| Formula | Space group | Method | Result |
|---|---|---|---|
| orthorhombic Ba2MgCd3Ge4 | C222, #21 | PET-OMat-S (machine-learned potential) | G_H 25.66 GPa; Young's modulus (Voigt–Reuss–Hill average) 63.62 GPa; highest Gamma-point phonon wavenumber of the calculated cell 219.9 1/cm; ΔH_mix relative to BaMg2Ge2 (I4/mmm) and BaCd2Ge2 (I4/mmm) -2.928 meV atom⁻¹; ν_H 0.240; longitudinal sound speed in the polycrystalline material 3.543 km/s |
| Ag2CdGeTe2Se2 | C2 | PBEsol | G_H 14.30 GPa; Young's modulus (Voigt–Reuss–Hill average) 38.97 GPa; highest Gamma-point phonon wavenumber of the calculated cell 248.1 1/cm; ΔH_mix relative to Ag2CdGeTe4 (I-42m) and Ag2CdGeSe4 (I-42m) 4.956 meV atom⁻¹; ν_H 0.363; longitudinal sound speed in the polycrystalline material 3.334 km/s |
| LiBiS | P21/m | optB88-vdW | G_H 14.26 GPa; Young's modulus (Voigt–Reuss–Hill average) 35.64 GPa; ν_H 0.250; longitudinal sound speed in the polycrystalline material 2.829 km/s; shear sound speed (polycrystalline) 1.634 km/s; Debye temperature from elastic wave velocities 183.0 K |
| W2VMo3Cr2 | I4mm | MACE-MPA-0 (machine-learned potential) | G_H 112.4 GPa; Young's modulus (Voigt–Reuss–Hill average) 302.6 GPa; highest Gamma-point phonon wavenumber of the calculated cell 307.4 1/cm; ΔH_mix relative to WMo2Cr (P4mm) and WV2Cr (P4mm) -31.82 meV atom⁻¹; ν_H 0.346; longitudinal sound speed in the polycrystalline material 6.429 km/s |